{"compound": "Sn₃AlAg₁₂", "space_group": "P4/mmm", "method": "r²SCAN", "plasma energy ħω_p [eV]": 6.98, "rms Fermi velocity ⟨v_F²⟩^(1/2) [×10⁵ m/s]": 10.6, "λ × ρ0 [×10⁻¹⁶ Ω m²]": 11.2, "ħω_p,min [eV]": 6.27, "ωp,max [eV]": 7.30, "ρλ along the most favorable axis [×10⁻¹⁶ Ω m²]": 10.4}
{"compound": "AuCu3-type Tl₃Yb", "method": "r²SCAN", "plasma energy ħω_p [eV]": 6.94, "rms Fermi velocity ⟨v_F²⟩^(1/2) [×10⁵ m/s]": 8.96, "λ × ρ0 [×10⁻¹⁶ Ω m²]": 9.39}
{"compound": "CuRaS₃", "space_group": "P2₁", "method": "r2SCAN+rVV10", "plasma energy ħω_p [eV]": 1.58, "rms Fermi velocity ⟨v_F²⟩^(1/2) [×10⁵ m/s]": 2.00, "λ × ρ0 [×10⁻¹⁶ Ω m²]": 41.5, "ħω_p,min [eV]": 1.06, "ωp,max [eV]": 1.92, "ρλ along the most favorable axis [×10⁻¹⁶ Ω m²]": 30.3}
{"compound": "Fe₄MoZr", "space_group": "F4̄3m", "method": "r²SCAN", "plasma energy ħω_p [eV]": 3.12, "rms Fermi velocity ⟨v_F²⟩^(1/2) [×10⁵ m/s]": 2.51, "λ × ρ0 [×10⁻¹⁶ Ω m²]": 13.9, "spin polarisation of the current [%]": 10}